{"compound": "Sn2PbGe2STe4", "space_group": "P1", "method": "DFT-LDA", "enthalpy of mixing ΔH_mix from the Cm end members Sn₂Ge₃STe₄ and Sn₂Pb₃STe₄ [meV per atom]": 0.165}